Simulation summary

| crystal | case | theory | ²⁷Al nuclear quadrupole coupling constant (NQCC) [MHz] | spin density integrated over the atom's Voronoi cell [electrons] |
|---|---|---|---|---|
| AlN | complex of Be incorporated on the Al sublattice and a missing N atom (BeAl–VN), charge +1, spin 1/2, about Cs symmetry, nucleus: Al with 3 N at 1.82 to 1.83 Å, 3.45 Å from the atom with the most spin | r2SCAN on HSE06 geometries | 26.1 | 0.141 |